- rhombohedral Y2CI2 (space group R-3m, no. 166), Si at the C position, 1 out of 7: mBEEF (remark: doubtful: it includes the strain energy of another functional's geometry) substitution energy -0.24 eV
- Cs2LiAlCl6 (space group Fm-3m), Cd substituting for Al, 1 in 4: DFT-LDA (remark: doubtful: it includes the strain energy of another functional's geometry) substitution energy 3.98 eV
- rhombohedral Y3Zr3TaN8 (space group R-3m, no. 166), Nb at the Zr position, 1 out of 12: r2SCAN meta-GGA (remark: doubtful) substitution energy 1.51 eV
- monoclinic Hg2Zn3S4Se (space group Cm, no. 8), Sb at the S position (site 3 of 4), 1 out of 20: r2SCAN meta-GGA substitution energy 2.52 eV
- tetragonal BaPtSn3 (space group I4mm, no. 107), As at the Sn position (8-fold site), 1 out of 15: r2SCAN+SOC (remark: doubtful: it includes the strain energy of another functional's geometry) substitution energy 0.06 eV
- Ca3Ir2Ga (space group R-3c), Ge substituting for Ga, 1 in 4: r2SCAN+SOC (remark: doubtful: it includes the strain energy of another functional's geometry) substitution energy -0.40 eV
- tetragonal MnPd9Ag2 (space group P4/mmm, no. 123), Cu at the Pd position (site 1 of 4), 1 out of 18: DFT (PBEsol) substitution energy 0.01 eV
- triclinic Hf2ZrTiS8 (space group P1, no. 1), As at the S position (site 8 of 8), 1 out of 16: r2SCAN+D3(BJ) (remark: doubtful) substitution energy 2.96 eV
- monoclinic In3Ga3Al2Sb8 (space group Cm, no. 8), Ge at the Ga position (site 1 of 3), 1 out of 9: DFT (PBEsol) (remark: doubtful) substitution energy 0.72 eV
- triclinic NiAu5In4 (space group P-1, no. 2), Ag at the In position (next to 4 Au and 2 Ni), 1 out of 12: r2SCAN+SOC (remark: doubtful: it includes the strain energy of another functional's geometry) substitution energy 0.96 eV
- monoclinic ScHf2NbO8 (space group C2, no. 5), F at the O position (4-fold site), 1 out of 16: DFT (PBEsol) substitution energy 0.32 eV
- Ni2SiO4 (space group Fd-3m), Se substituting for Ni, 1 in 8: r2SCAN+rVV10 substitution energy 5.59 eV